LAK predicts that SrAg2S2 (I41/amd) (uniaxial strain ∥ [100]: +1.5%) has a theoretical Eg^dir of 2.734 eV. MACE-MPA-0 (machine-learned potential) gives CsCrTe2 (R3m) ((0001) in-plane biaxial strain of +0.5%) a ΔE vs. the undeformed cell of 0.344 meV per atom and an average in-plane stress (tensile positive) of 0.322 GPa. Experimentally, GaN (wurtzite, P63mc) has a hole mass of 0.8 m_e (approximate). MVS predicts that GaN (R3m) has a direction-averaged hole mass mh (harmonic mean) of 0.453 m_0. HSE06 gives PbCdSe2 (P3m1) (external pressure of 4 GPa) a theoretical Eg^dir of 1.687 eV and a direction-averaged hole mass mh (harmonic mean) of 0.819 m_0. HSE12 predicts that Ta2Nb2Ir5 (Immm) has an average volume per atom of 15.6 Å^3/atom. HSE06+D3 predicts that C7H8N4Te (P21) ((010) in-plane biaxial strain of -1%) has a theoretical Eg^dir of 2.442 eV. GW (G₀W₀@r²SCAN) predicts that C8H10INO (P-1) has a theoretical electronic band gap of 4.82 eV. PBEsol predicts that Hf3N2 (R-3c) has an E_form of -1.63 eV per atom.